- Cu4In4S4Se3Te (space group P1, triclinic): vdW-DF2 energy of mixing from CuInSeS and CuInTeS in the P1 structure 9.175 meV/atom
- Cu2In2S2SeTe (space group P1, triclinic): PBEsol energy of mixing from CuInSeS and CuInTeS in the P1 structure 4.615 meV/atom